Calculated properties

aqueous [WO2(C3H3O4)2(OH)]⁻, distorted octahedral, singlet, ligand bound by 3 carboxyl O, protonated at carboxyl O ×2; ligand, in any protonation state: malonate / ωB97M-V/SMD//B3LYP-D4 with no outer waters / IAO charge on W: 2.04 e / mean intrinsic atomic orbital charge per malonate ligand: -0.58 e / net IAO charge on coordinated hydroxide: -0.43 e / average IAO charge per oxo ligand: -0.72 e / maximum hydrogen IAO charge: 0.443 e